crystal & space group & method & remark & result \\
\hline
molybdenum niobium tungsten carbide (MoNbW$_{2}$C$_{2}$) & Pm & SevenNet-0 (machine-learned potential) & without LO-TO splitting & top optical phonon 609 cm⁻¹ \\
Ba2SrZr3O9 & P3m1 & HSE06+BSE & - & refractive index at 589 nm with excitons 2.142 \\